Relaxed structures from a DFT study of a Ga vacancy near the interface of Al2O3 on As-terminated In0.5Ga0.5As(001)

They can include metastable forms and reference structures, such as a clean host or a free molecule. Learned potentials proposed many of the starting structures, and made any amorphous part.

A periodic cell (Al116As112Ga47H8In48O162, charge -1), relaxed in HSE06:
493
Lattice="11.849 11.7451 0 -11.849 11.7451 0 -0.5169 -0.4714 31.2563" pbc="T T T"
As 4.176 4.807 0.245
As -10.943 12.468 0.244
As 0.937 12.523 0.246
As -3.921 13.81 0.18
As 7.947 13.811 0.21
As 4.185 16.533 0.206
As -3.723 7.803 0.274
H 5.287 17.572 0.344
As -3.692 19.556 0.279
H 5.27 5.857 0.368
As -1.146 16.685 0.416
As -1.168 4.945 0.451
As 0.696 6.607 0.51
As 0.729 18.334 0.475
As -8.378 9.41 0.62
As -2.231 9.758 0.623
As 9.645 9.766 0.63
As 3.462 9.403 0.671
In -0.004 2.82 1.531
In -6.038 8.802 1.522
In 5.821 8.798 1.54
Ga -9.155 11.547 1.599
Ga 2.688 11.554 1.619
In -0.01 14.582 1.552
In -6.067 14.773 1.643
Ga -3.31 11.816 1.729
In 5.768 14.772 1.652
Ga 8.561 11.813 1.752
In -0.084 20.453 1.848
Ga 2.654 5.827 1.917
Ga -2.818 6.026 1.902
In -0.125 8.714 1.881
Ga 2.674 17.556 1.895
Ga -2.793 17.773 1.887
As -7.686 13.158 2.995
As 4.165 13.153 3.012
As -4.431 4.483 3.116
As -1.741 13.221 3.091
As 10.126 13.222 3.101
As -4.421 16.238 3.109
As 4.229 7.294 3.198
As -4.584 10.253 3.196
As 7.281 10.252 3.207
As 4.232 19.038 3.175
As 1.45 4.194 3.281
As -10.402 10.216 3.307
As 1.424 10.227 3.319
As 1.463 15.951 3.285
As -1.674 7.402 3.526
As -1.639 19.149 3.506
In -6.15 11.771 4.627
In 5.713 11.773 4.639
Ga -3.111 14.668 4.586
Ga 8.749 14.669 4.588
In 5.774 5.819 4.687
Ga 2.85 8.746 4.696
In -0.228 11.733 4.66
In 11.648 11.725 4.651
Ga -8.945 14.572 4.672
Ga 2.905 14.576 4.678
In 5.766 17.571 4.676
Ga 2.859 20.48 4.688
In -0.083 5.743 4.753
Ga -3.169 8.864 4.775
Ga 8.711 8.859 4.769
In -0.072 17.494 4.761
As -7.667 10.267 6.147
As -10.37 13.136 6.124
As -4.487 13.202 6.083
As 1.453 13.161 6.119
As 7.381 13.208 6.092
As -1.765 4.34 6.165
As 4.227 4.315 6.163
As -4.522 7.323 6.167
As 1.493 7.277 6.171
As 7.344 7.33 6.162
As -1.77 10.301 6.204
As 4.183 10.277 6.151
As 10.106 10.303 6.202
As -1.768 16.089 6.156
As 4.237 16.066 6.162
As 1.509 19.023 6.175
In -0.096 2.894 7.59
Ga 2.855 5.817 7.613
Ga -3.114 5.869 7.615
In -6.079 8.813 7.644
In -0.135 8.775 7.599
In 5.79 8.825 7.638
Ga -9.02 11.708 7.646
Ga 2.814 11.735 7.618
Ga -3.134 11.769 7.623
Ga 8.751 11.782 7.621
In -6.028 14.63 7.647
In -0.129 14.642 7.61
In 5.859 14.667 7.647
Ga -3.114 17.609 7.615
Ga 2.858 17.55 7.614
In -0.107 20.529 7.604
As -1.692 1.461 9.093
As -4.419 4.404 9.144
As 1.471 4.378 9.079
As -1.75 7.331 9.09
As 4.202 7.309 9.065
As -10.375 10.24 9.118
As -4.468 10.282 9.099
As 1.44 10.279 9.068
As 7.41 10.305 9.09
As -7.639 13.178 9.122
As -1.754 13.209 9.086
As 4.199 13.231 9.074
As 1.454 16.137 9.085
As -4.472 16.152 9.104
As 4.202 19.023 9.078
As -1.724 19.08 9.075
In -0.168 5.826 10.532
Ga -9.009 8.723 10.549
Ga 2.832 8.802 10.483
In 5.836 11.81 10.533
In -0.093 0.009 10.578
Ga -2.975 2.965 10.589
Ga 2.863 2.957 10.568
In -6.065 5.859 10.596
In 5.76 5.857 10.584
Ga -3.099 8.825 10.582
Ga 8.793 8.837 10.555
In -6.031 11.728 10.615
In -0.16 11.737 10.551
Ga -3.107 14.679 10.56
Ga 2.836 14.697 10.555
In -0.172 17.581 10.559
As 1.377 7.397 11.915
As 4.249 10.269 11.893
As -4.456 7.32 12.049
As 7.395 7.361 11.973
As -7.573 10.118 11.987
As -10.315 13.213 12.03
As 1.421 13.265 11.98
As 7.441 13.301 12.016
As 1.425 19.036 12.036
As 4.191 4.404 12.103
As -1.739 10.306 12.065
As 10.189 10.293 12.071
As -4.487 13.287 12.067
As -1.728 16.091 12.05
As 4.196 16.134 12.09
As -1.574 4.321 12.164
Ga -8.799 11.737 13.346
Ga 2.848 11.732 13.269
Ga 2.778 6.033 13.366
In 5.91 8.939 13.432
Ga -3.166 17.568 13.418
Ga -3.075 5.821 13.454
In -0.144 8.806 13.52
Ga -3.08 11.852 13.509
Ga 8.857 11.887 13.453
Ga 2.738 17.557 13.534
In -5.995 8.769 13.625
In -0.135 14.659 13.594
In 5.873 14.722 13.575
In -0.096 20.518 13.568
In 0.21 2.969 13.73
In -6.135 14.604 13.675
As 4.118 7.55 14.709
As 1.464 10.426 14.795
As 4.207 13.11 14.765
As -1.819 7.302 14.925
As -10.224 10.362 14.88
As 7.526 10.437 14.892
As -1.816 18.985 14.893
As -7.762 7.277 14.983
As -4.422 10.421 14.962
As -7.888 13.21 15.008
As -4.542 16.288 15.024
As -1.615 1.591 15.089
As -4.451 4.538 15.093
As -1.704 13.238 15.14
As 1.439 16.1 15.134
As 1.603 4.78 15.206
In -0.355 23.097 16.226
In 5.409 5.973 16.297
Ga 8.779 8.831 16.316
Ga 2.91 9.063 16.252
In 5.694 11.674 16.345
Ga -8.898 8.947 16.444
Ga -3.002 8.955 16.354
In -6.253 11.758 16.378
Ga 2.854 14.39 16.387
Ga -3.136 14.839 16.458
In -0.274 17.6 16.503
Ga -3.064 3.085 16.55
As 3.541 4.12 16.617
In -6.277 5.841 16.599
In -0.289 6.007 16.599
In -0.048 11.687 16.58
As 6.594 8.039 17.499
As 0.853 8.177 17.518
As 0.802 19.796 17.538
As -5.201 8.08 17.582
H 8.51 12.152 17.693
As 2.189 12.427 17.745
As 7.399 13.188 17.734
As -4.571 13.341 17.74
As 4.656 15.334 17.717
H -3.474 12.299 17.774
As -1.107 9.642 17.932
As 4.782 9.727 17.857
As -1.133 21.298 17.931
As -7.012 9.767 17.989
As -1.784 16.275 18.236
As -1.715 4.514 18.294
As -8.463 13.134 18.816
Al 3.053 3.833 19
H 1.211 7.952 18.97
H 1.063 19.52 19.002
Al 3.039 15.561 19.414
O -2.25 11.446 19.648
O 1.439 16.279 19.721
O -4.927 17.569 19.737
O 0.021 1.801 19.828
O 1.495 4.408 19.755
O -4.89 5.753 19.786
O 9.542 11.414 19.775
Al -0.08 3.585 19.925
Al 6.892 7.748 19.905
O -0.022 13.603 19.903
Al -0.142 15.39 19.852
Al -3.171 17.424 19.944
Al -3.142 5.606 20.012
Al -4.903 7.718 19.964
Al 1.562 12.706 20.065
O 3.902 4.995 20.226
O 6.905 9.503 20.232
Al 7.462 13.428 20.175
Al -4.509 13.515 20.192
O 4.426 11.994 20.344
Al -1.421 0.959 20.434
O -3.038 7.377 20.395
O -4.874 9.455 20.359
Al -3.518 10.599 20.424
Al -10.271 12.722 20.397
Al -1.5 12.742 20.443
O -3.104 19.194 20.418
O -2.713 2.267 20.48
Al 8.251 10.592 20.522
Al 5.536 10.697 20.546
O -2.775 14.016 20.49
O 3.849 16.748 20.556
Al 5.491 5.592 20.748
Al -6.242 10.661 20.745
O -4.764 11.83 20.652
O 2.759 14.147 20.672
O 6.068 14.449 20.706
Al 4.49 13.587 20.823
O -5.896 14.459 20.778
Al 5.534 17.279 20.81
O 7.039 11.839 20.857
Al 2.243 5.614 20.96
O -6.38 7.278 21.049
O 5.422 7.369 21.029
Al 2.145 17.434 21.022
O -11.114 11.375 21.13
Al -7.596 13.517 21.084
O 1.106 11.487 21.211
O 2.647 7.343 21.325
O 2.604 19.109 21.369
O -3.033 16.621 21.538
O -3.039 4.844 21.64
O 0.452 6.093 21.631
O -9.466 13.699 21.647
O -0.666 15.439 21.591
O 0.394 17.948 21.569
O -0.611 3.556 21.691
Al -2.023 8.183 21.659
O -7.083 11.962 21.67
O -0.291 8.698 21.779
O -2.64 9.859 21.791
Al -2.162 19.945 21.777
O -0.432 20.402 21.847
O -7.181 9.687 21.939
O 9.07 9.882 21.936
Al -2.514 3.177 22.044
Al -7.702 8.053 21.972
Al 4.111 8.177 21.98
O 4.697 9.907 21.979
Al -2.519 14.963 22.006
O -1.363 12.46 22.224
O -1.408 0.86 22.262
Al 1.089 7.636 22.309
Al 0.632 10.239 22.29
O -5.58 16.823 22.324
Al 0.476 21.927 22.318
O -5.563 4.986 22.378
Al 1.035 19.43 22.354
O 2.282 4.763 22.501
O 4.433 14.283 22.529
Al 6.197 14.947 22.475
Al -5.713 15.028 22.504
O 2.037 16.412 22.5
O 7.786 14.115 22.627
O -4.085 14.259 22.626
Al 0.233 16.569 22.628
O -7.417 14.505 22.7
Al 2.738 14.849 22.738
Al 0.418 4.72 22.785
Al -3.926 17.445 22.842
Al 2.68 3.13 22.937
Al -3.915 5.813 22.924
O 1.941 9.258 22.926
O -2.634 7.134 22.977
O -10.045 9.276 22.966
Al 9.728 11.106 23.023
O -2.843 18.861 23.029
Al -0.403 2.032 23.239
Al -2.138 10.839 23.166
Al -7.14 11.09 23.314
Al -0.441 13.556 23.277
O 1.239 14.126 23.276
Al 4.753 10.854 23.55
O 0.959 3.104 23.609
O -7.816 7.575 23.705
O 4.047 7.633 23.712
O -0.457 10.635 23.743
O -1.756 14.685 23.68
O -0.614 22.323 23.732
O -1.836 2.931 23.775
O 5.871 12.367 23.772
O -3.377 11.799 23.949
O 8.43 11.605 24.046
O -5.917 12.523 24.017
O 1.192 7.252 24.063
O 3.51 12.171 24.097
Al 7.449 13.099 24.053
Al -4.355 13.283 24.077
O 1.214 18.939 24.062
O -4.817 6.989 24.196
O -5.804 10.022 24.183
O -8.341 12.308 24.152
O 6.065 9.854 24.343
O 6.137 14.786 24.323
O -3.489 16.517 24.318
O -0.367 16.814 24.294
O -3.564 4.811 24.404
O -0.469 5.191 24.367
O -2.897 9.448 24.414
Al 4.624 13.577 24.438
O -5.661 14.961 24.407
Al -9.304 8.518 24.49
Al 2.516 8.505 24.515
Al -7.201 13.695 24.527
O 0.274 1.152 24.624
Al -3.133 7.729 24.588
O 3.222 14.949 24.607
O -4.918 18.424 24.553
O -8.169 9.946 24.727
O 3.121 3.187 24.776
Al -6.505 7.099 24.757
O 3.703 9.892 24.832
Al -4.248 10.487 24.8
Al -3.19 19.158 24.782
Al -1.915 4.278 24.93
Al 5.21 7.071 24.888
O 8.882 9.091 24.852
Al 7.662 10.24 24.943
O -0.009 13.057 24.932
Al -1.881 16.017 24.907
Al -5.192 4.556 25.091
Al -5.188 16.549 25.108
Al -11.98 11.354 25.244
Al 1.514 14.056 25.187
O 5.092 17.135 25.243
Al 1.469 2.335 25.333
Al 0.673 6.171 25.347
Al -0.159 11.385 25.324
Al 0.816 17.752 25.305
O 4.924 5.389 25.36
Al -8.864 11.409 25.623
Al 2.978 11.377 25.655
Al -6.604 9.83 25.795
O 7.884 13.333 25.819
O -3.915 13.427 25.838
Al 3.582 16.273 25.79
Al 3.465 4.541 25.9
O -2.357 7.029 25.941
O -10.536 10.647 25.876
O 1.311 10.667 25.907
O 2.466 17.56 25.929
O 2.272 5.771 26.01
Al 5.252 9.781 25.98
O -2.226 18.372 25.979
O -6.565 8.073 26.242
O 0.981 15.341 26.234
O 2.153 8.342 26.285
O 2.438 12.974 26.271
O 4.922 13.629 26.254
O -6.947 13.793 26.347
O 2.216 20.111 26.26
O 0.766 3.437 26.43
O 5.211 8.04 26.368
O -4.789 10.204 26.447
O -1.505 11.788 26.45
O 10.435 11.877 26.401
O -9.441 12.942 26.387
O -2.066 3.445 26.486
O -1.96 15.177 26.457
Al -2.358 1.657 26.627
O 6.98 10.235 26.577
Al -2.307 13.402 26.606
Al 6.531 14.021 26.741
Al -5.292 14.18 26.683
O 6.785 15.785 26.747
O -4.997 15.941 26.749
O -7.461 11.037 26.799
O 4.338 11.027 26.88
O 0.312 18.383 26.902
O 0.176 6.732 26.957
Al -1.269 19.2 27.2
O -0.733 20.924 27.174
Al -1.399 7.583 27.276
O -0.752 9.25 27.254
Al 1.089 9.49 27.313
Al 1.117 21.226 27.281
O 3.516 15.531 27.434
Al 2.153 18.683 27.422
O 3.357 3.802 27.548
Al 2.05 6.916 27.503
Al 3.479 13.712 27.522
Al -8.395 13.726 27.588
Al 10.626 10.783 27.863
Al -6.67 7.602 27.978
Al -1.228 10.833 27.953
Al 1.086 15.345 27.97
Al 1.045 3.574 28.113
Al 5.135 7.576 28.1
Al -4.176 10 28.1
Al 7.661 9.961 28.184
O 3.829 18.225 28.2
Al -2.205 3.679 28.327
Al -5.127 4.82 28.328
O 3.76 6.481 28.266
O -3.449 8.442 28.293
O 8.391 8.408 28.3
Al -2.175 15.447 28.29
O -2.498 1.895 28.394
O -5.289 6.563 28.4
O -11.412 11.026 28.365
O 0.452 11.094 28.38
O -2.471 13.662 28.376
O 6.877 13.701 28.4
O -4.954 13.79 28.358
Al -5.118 16.589 28.374
O 6.534 6.573 28.509
O 1.745 8.428 28.65
O -2.832 11.097 28.624
O 9.029 11.079 28.559
Al -7.113 11.155 28.554
Al 4.731 11.153 28.64
O 1.845 13.827 28.607
O 1.777 20.135 28.61
O 1.825 2.062 28.736
O -0.507 15.821 28.684
O 1.692 16.957 28.703
O -0.568 4.068 28.789
O -3.438 4.879 28.784
O 1.593 5.274 28.76
O -7.159 9.116 28.757
O 4.66 9.122 28.829
O -3.403 16.651 28.795
O -1.5 18.482 28.83
O -1.592 6.746 28.861
O -5.308 11.146 28.891
O -7.402 13.008 28.905
O 4.443 13.027 28.888
Al 3.598 16.594 28.938
Al 3.555 4.862 29.016
O 6.542 11.106 29.01
Al -3.471 6.857 29.09
O -8.892 10.987 29.127
Al -3.89 12.527 29.109
Al -3.405 18.587 29.103
O 2.958 11.016 29.207
Al 7.974 12.483 29.163
O -6.464 15.8 29.198
O 5.408 15.794 29.2
Al -10.33 12.113 29.334
Al 1.537 12.168 29.343
Al -0.078 17.451 29.328
Al -0.17 5.724 29.37
Al -8.803 9.241 29.539
Al 3.008 9.261 29.596
Al -6.182 14.053 29.624
Al 5.66 14.05 29.664
H -2.362 9.501 30.441
H 9.498 9.524 30.445

A periodic cell (Al116As112Ga47H8In48O162, charge -2, net moment 1 μB), relaxed in HSE06:
493
Lattice="11.849 11.7451 0 -11.849 11.7451 0 -0.5169 -0.4714 31.2563" pbc="T T T"
As 4.171 4.803 0.243
As -10.944 12.468 0.242
As 0.936 12.524 0.246
As -3.927 13.809 0.175
As 7.944 13.808 0.204
As 4.183 16.527 0.203
As -3.727 7.799 0.274
H 5.285 17.566 0.343
As -3.695 19.553 0.278
As -1.17 4.942 0.45
H 5.265 5.853 0.366
As -1.151 16.679 0.413
As 0.693 6.606 0.51
As 0.723 18.329 0.472
As -8.381 9.409 0.618
As -2.236 9.754 0.624
As 9.642 9.763 0.629
As 3.459 9.401 0.67
In -0.007 2.817 1.534
In -6.044 8.798 1.527
In 5.816 8.794 1.544
Ga -9.159 11.543 1.6
Ga 2.684 11.55 1.621
In -0.015 14.579 1.555
In -6.071 14.769 1.645
Ga -3.315 11.813 1.729
In 5.765 14.767 1.653
Ga 8.558 11.81 1.752
Ga 2.651 5.824 1.918
Ga -2.822 6.021 1.903
In -0.13 8.71 1.885
Ga 2.671 17.551 1.892
Ga -2.796 17.768 1.887
In -0.088 20.447 1.85
As 4.163 13.148 3.012
As -7.69 13.154 2.996
As -4.434 4.479 3.117
As -1.747 13.217 3.092
As 10.123 13.218 3.102
As -4.426 16.235 3.11
As 4.226 7.289 3.201
As 7.279 10.249 3.208
As -4.588 10.251 3.197
As 4.227 19.033 3.175
As 1.448 4.19 3.283
As -10.407 10.212 3.307
As 1.42 10.223 3.321
As 1.459 15.949 3.285
As -1.679 7.396 3.528
As -1.644 19.143 3.507
In -6.155 11.767 4.632
In 5.711 11.768 4.644
Ga -3.116 14.665 4.591
Ga 8.746 14.664 4.593
In 5.77 5.815 4.694
Ga 2.847 8.741 4.701
In -0.233 11.73 4.664
In 11.644 11.72 4.657
Ga -8.95 14.567 4.678
Ga 2.901 14.572 4.68
In 5.762 17.567 4.679
Ga 2.855 20.476 4.692
In -0.086 5.738 4.759
Ga -3.173 8.859 4.779
Ga 8.708 8.854 4.774
In -0.075 17.49 4.766
As -10.374 13.132 6.129
As -4.493 13.199 6.087
As 1.449 13.158 6.121
As 7.378 13.203 6.095
As -1.768 4.334 6.168
As 4.223 4.309 6.168
As -4.527 7.319 6.169
As 1.49 7.272 6.176
As 7.341 7.326 6.166
As -7.672 10.262 6.15
As -1.775 10.296 6.207
As 4.181 10.271 6.154
As 10.102 10.297 6.206
As -1.773 16.085 6.159
As 4.232 16.06 6.163
As 1.504 19.02 6.179
In -0.102 2.887 7.602
Ga 2.85 5.809 7.623
Ga -3.12 5.863 7.62
In -0.139 8.77 7.606
In 5.789 8.822 7.648
Ga 2.81 11.731 7.621
Ga -3.14 11.764 7.628
Ga 8.749 11.777 7.631
In -0.132 14.641 7.616
Ga 2.853 17.545 7.618
Ga -3.116 17.607 7.624
In -0.11 20.526 7.616
In -6.084 8.809 7.65
Ga -9.027 11.701 7.656
In -6.035 14.624 7.658
In 5.854 14.66 7.652
As -1.695 1.453 9.103
As -4.423 4.398 9.145
As 1.467 4.37 9.089
As -1.754 7.325 9.092
As 4.199 7.302 9.07
As -10.38 10.236 9.128
As -4.477 10.282 9.104
As 1.439 10.273 9.071
As 7.408 10.301 9.098
As -7.647 13.174 9.13
As -1.756 13.204 9.087
As 4.195 13.223 9.077
As -4.477 16.148 9.109
As 1.447 16.138 9.089
As 4.196 19.019 9.079
As -1.728 19.077 9.084
In -0.176 5.817 10.542
Ga 2.832 8.797 10.493
In 5.836 11.809 10.546
In -0.095 0.005 10.603
Ga 2.851 2.942 10.592
Ga -2.987 2.956 10.599
In -6.07 5.854 10.598
In 5.756 5.853 10.597
Ga -9.016 8.711 10.563
Ga -3.105 8.821 10.584
Ga 8.798 8.841 10.573
In -6.044 11.721 10.631
In -0.162 11.732 10.556
Ga -3.108 14.675 10.565
Ga 2.833 14.695 10.555
In -0.169 17.59 10.578
As 1.373 7.391 11.919
As 4.252 10.26 11.902
As -4.461 7.318 12.047
As 7.393 7.358 11.979
As -7.586 10.114 11.997
As 1.421 13.26 11.98
As 7.445 13.285 12.029
As 4.185 4.399 12.111
As -1.742 10.3 12.066
As 10.184 10.291 12.09
As -10.319 13.202 12.058
As -4.491 13.285 12.068
As -1.732 16.089 12.052
As 4.191 16.129 12.088
As 1.41 19.055 12.058
As -1.581 4.31 12.165
Ga 2.849 11.729 13.273
Ga -3.083 5.813 13.449
Ga 2.766 6.024 13.38
Ga -8.839 11.684 13.398
Ga -3.162 17.573 13.428
In -0.148 8.8 13.525
In 5.918 8.937 13.453
Ga -3.087 11.848 13.512
Ga 8.888 11.903 13.5
Ga 2.734 17.561 13.529
In -6.006 8.76 13.626
In -0.135 14.658 13.595
In 5.873 14.717 13.569
In -0.091 20.562 13.627
In -6.136 14.601 13.686
In 0.156 2.923 13.763
As 4.111 7.546 14.714
As 1.461 10.424 14.798
As 4.212 13.102 14.769
As -1.823 7.291 14.923
As 7.542 10.422 14.905
As -1.812 18.988 14.895
As -7.764 7.269 14.988
As -10.287 10.403 14.955
As -4.427 10.412 14.961
As -7.885 13.195 15.004
As -4.551 16.296 15.029
As -4.456 4.535 15.088
As -1.708 13.236 15.137
As 1.44 16.096 15.13
As -1.571 1.503 15.157
As 1.588 4.757 15.201
In 5.393 5.977 16.322
Ga -3.004 8.946 16.349
Ga 2.905 9.06 16.258
In 5.707 11.659 16.343
Ga 8.835 8.854 16.352
Ga -8.921 8.951 16.422
In -6.259 11.747 16.382
Ga 2.855 14.389 16.381
Ga -3.031 3.053 16.481
Ga -3.139 14.846 16.452
In -0.265 17.611 16.501
As 3.531 4.114 16.614
In -6.274 5.835 16.596
In -0.291 5.993 16.598
In -0.052 11.686 16.581
In -11.871 11.643 16.736
As 6.588 8.04 17.497
As 0.846 8.169 17.514
As -5.202 8.076 17.583
As 0.806 19.781 17.558
H 8.507 12.152 17.677
As 2.184 12.432 17.746
As 7.405 13.197 17.707
As -4.57 13.338 17.727
As 4.654 15.328 17.721
H -3.471 12.299 17.768
As -1.11 9.636 17.926
As 4.776 9.723 17.867
As -7.019 9.759 17.99
As -1.145 21.253 17.975
As -1.782 16.273 18.229
As -1.724 4.505 18.288
As -8.458 13.137 18.814
Al 3.051 3.834 18.998
H 1.204 7.947 18.966
H 1.101 19.446 19.004
Al 3.034 15.56 19.41
O -2.253 11.438 19.651
O 1.434 16.273 19.724
O -4.93 17.553 19.732
O 1.494 4.413 19.758
O -4.894 5.752 19.79
O 9.529 11.429 19.768
Al -0.148 15.385 19.848
O 0.022 1.819 19.856
Al -0.085 3.6 19.923
Al 6.887 7.74 19.895
O -0.026 13.597 19.906
Al -3.174 17.416 19.934
Al -3.143 5.603 20.005
Al -4.906 7.715 19.964
Al 1.561 12.703 20.065
Al 7.459 13.424 20.141
O 3.9 4.992 20.23
O 6.899 9.495 20.232
Al -4.513 13.512 20.173
Al -1.431 0.974 20.417
O -3.04 7.375 20.396
O -4.878 9.449 20.367
Al -3.526 10.596 20.423
O 4.408 11.992 20.352
Al -10.272 12.724 20.389
Al -1.504 12.738 20.442
O -3.12 19.179 20.424
O -2.724 2.276 20.475
Al 8.244 10.588 20.504
Al 5.523 10.69 20.523
O -2.781 14.009 20.49
O -4.773 11.828 20.635
O 3.845 16.746 20.556
Al 5.493 5.583 20.745
Al -6.256 10.657 20.725
O 2.755 14.15 20.685
O 6.073 14.445 20.702
O 7.028 11.837 20.829
Al 4.492 13.588 20.816
O -5.89 14.461 20.779
Al 5.53 17.277 20.81
Al 2.245 5.615 20.959
O 5.423 7.358 21.031
Al 2.14 17.432 21.019
O -6.385 7.275 21.052
O -11.098 11.375 21.135
Al -7.595 13.517 21.08
O 1.101 11.487 21.213
O 2.647 7.346 21.326
O 2.598 19.105 21.373
O -3.03 16.614 21.532
O -3.042 4.845 21.639
O 0.451 6.096 21.631
O -9.461 13.701 21.643
O -0.666 15.428 21.593
O 0.388 17.943 21.57
O -0.618 3.567 21.695
Al -2.026 8.182 21.657
O -7.079 11.963 21.668
O -0.295 8.698 21.78
O -2.645 9.858 21.793
Al -2.166 19.945 21.761
O -7.191 9.688 21.934
O 9.067 9.883 21.924
O -0.435 20.398 21.851
Al -2.518 3.177 22.041
Al -7.707 8.053 21.969
Al 4.117 8.172 21.975
O 4.694 9.903 21.972
Al -2.521 14.957 22.004
O -1.411 0.866 22.249
O -1.367 12.458 22.226
Al 1.088 7.638 22.307
Al 0.627 10.238 22.29
O -5.577 16.821 22.327
Al 0.476 21.924 22.312
O -5.565 4.982 22.38
Al 1.029 19.426 22.355
O 2.282 4.767 22.503
O 4.437 14.28 22.527
Al 6.2 14.942 22.471
Al -5.71 15.026 22.503
O 2.035 16.409 22.499
O 7.788 14.116 22.635
O -4.083 14.259 22.633
Al 0.231 16.563 22.626
O -7.414 14.505 22.701
Al 2.735 14.841 22.714
Al 0.416 4.723 22.782
Al -3.92 17.444 22.828
Al 2.681 3.132 22.931
Al -3.917 5.811 22.919
O 1.934 9.26 22.93
O -2.636 7.133 22.977
O -10.05 9.272 22.969
Al 9.727 11.113 23.001
O -2.843 18.863 23.026
Al -0.401 2.035 23.225
Al -2.14 10.84 23.164
Al -7.14 11.089 23.304
Al -0.443 13.559 23.271
O 1.239 14.122 23.271
Al 4.752 10.852 23.539
O 0.96 3.106 23.605
O -7.819 7.575 23.705
O 4.045 7.633 23.711
O -0.461 10.634 23.745
O -1.758 14.684 23.681
O -0.62 22.327 23.722
O -1.835 2.927 23.774
O 5.871 12.363 23.772
O 8.431 11.599 24.039
O -3.379 11.796 23.951
O -5.918 12.521 24.019
O 1.193 7.251 24.062
O 3.509 12.171 24.091
O -8.342 12.306 24.148
Al 7.45 13.093 24.05
Al -4.355 13.28 24.078
O 1.212 18.935 24.063
O -4.82 6.986 24.197
O -5.809 10.02 24.179
O 6.064 9.849 24.337
O 6.134 14.785 24.323
O -3.49 16.522 24.312
O -0.367 16.81 24.293
O -3.564 4.811 24.401
O -0.471 5.191 24.367
O -2.902 9.446 24.416
Al 4.622 13.577 24.43
O -5.662 14.96 24.412
Al -9.308 8.515 24.487
Al 2.515 8.505 24.512
Al -7.203 13.694 24.522
O 0.272 1.153 24.615
Al -3.137 7.726 24.588
O 3.22 14.947 24.601
O -4.921 18.426 24.56
O -8.174 9.943 24.728
O 3.12 3.187 24.773
Al -6.508 7.099 24.755
O 3.702 9.893 24.829
Al -4.253 10.483 24.797
Al -3.19 19.152 24.779
Al -1.916 4.274 24.925
Al 5.209 7.073 24.887
O 8.88 9.083 24.865
Al 7.663 10.235 24.935
O -0.009 13.06 24.928
Al -1.884 16.019 24.904
Al -5.194 4.557 25.083
Al -5.189 16.555 25.101
Al -11.984 11.355 25.232
Al 1.516 14.059 25.178
O 5.089 17.135 25.241
Al 1.466 2.336 25.326
Al 0.674 6.169 25.344
Al -0.16 11.389 25.321
Al 0.815 17.746 25.304
O 4.921 5.391 25.357
Al -8.868 11.408 25.617
Al 2.977 11.377 25.649
Al -6.611 9.83 25.791
O 7.884 13.329 25.815
O -3.915 13.428 25.838
Al 3.58 16.27 25.783
Al 3.464 4.541 25.896
O -2.363 7.03 25.945
O -10.543 10.647 25.871
O 1.309 10.669 25.906
O 2.466 17.559 25.928
O 2.272 5.771 26.01
Al 5.25 9.783 25.973
O -2.223 18.363 25.974
O -6.568 8.073 26.241
O 4.919 13.627 26.249
O 0.983 15.342 26.229
O 2.152 8.344 26.283
O 2.436 12.974 26.266
O -6.951 13.793 26.345
O 2.213 20.111 26.259
O 0.764 3.437 26.425
O 5.207 8.043 26.367
O -4.796 10.205 26.445
O -1.504 11.791 26.449
O 10.435 11.877 26.395
O -9.446 12.942 26.382
O -2.068 3.444 26.483
O -1.962 15.179 26.456
Al -2.359 1.656 26.622
O 6.977 10.238 26.57
Al -2.308 13.404 26.604
Al 6.529 14.021 26.732
Al -5.295 14.185 26.675
O 6.785 15.785 26.741
O -4.999 15.946 26.744
O -7.467 11.038 26.797
O 4.335 11.026 26.877
O 0.312 18.38 26.902
O 0.176 6.732 26.952
Al -1.269 19.196 27.195
O -0.735 20.921 27.172
Al -1.397 7.581 27.273
O -0.754 9.249 27.254
Al 1.088 9.492 27.311
Al 1.114 21.226 27.277
O 3.514 15.53 27.43
Al 2.153 18.683 27.419
O 3.354 3.802 27.545
Al 2.048 6.918 27.5
Al 3.478 13.711 27.516
Al -8.399 13.726 27.582
Al 10.624 10.781 27.856
Al -6.671 7.603 27.976
Al -1.232 10.834 27.951
Al 1.085 15.345 27.965
Al 1.043 3.575 28.108
Al 5.132 7.578 28.098
Al -4.183 10.003 28.099
Al 7.658 9.962 28.176
O 3.828 18.226 28.2
Al -2.208 3.678 28.322
Al -5.128 4.819 28.322
O 3.757 6.483 28.265
O -3.46 8.446 28.3
O 8.386 8.409 28.297
Al -2.177 15.45 28.287
O -2.5 1.894 28.39
O -5.291 6.562 28.396
O -11.415 11.025 28.362
O 0.448 11.094 28.38
O -2.473 13.665 28.375
O 6.874 13.701 28.392
O -4.958 13.795 28.352
Al -5.121 16.591 28.37
O 6.53 6.574 28.508
O 1.742 8.429 28.648
O -2.837 11.1 28.619
O 9.027 11.079 28.552
Al -7.117 11.158 28.551
Al 4.728 11.152 28.636
O 1.842 13.827 28.603
O 1.775 20.136 28.608
O 1.821 2.062 28.732
O -0.508 15.822 28.679
O 1.692 16.955 28.7
O -0.571 4.067 28.786
O -3.439 4.878 28.781
O 1.589 5.274 28.758
O -7.161 9.117 28.755
O 4.656 9.123 28.829
O -3.406 16.653 28.792
O -1.503 18.482 28.826
O -1.595 6.746 28.858
O -5.313 11.15 28.888
O -7.406 13.01 28.902
O 4.44 13.026 28.885
Al 3.597 16.592 28.934
Al 3.551 4.862 29.014
O 6.54 11.105 29.004
Al -3.475 6.858 29.088
O -8.895 10.988 29.125
Al -3.893 12.532 29.104
Al -3.408 18.588 29.101
O 2.955 11.016 29.205
Al 7.971 12.483 29.156
O -6.467 15.803 29.194
O 5.407 15.793 29.195
Al -10.334 12.113 29.331
Al 1.534 12.169 29.341
Al -0.078 17.452 29.322
Al -0.174 5.721 29.372
Al -8.805 9.241 29.536
Al 3.005 9.262 29.596
Al -6.185 14.055 29.619
Al 5.659 14.049 29.658
H -2.365 9.498 30.442
H 9.494 9.521 30.444
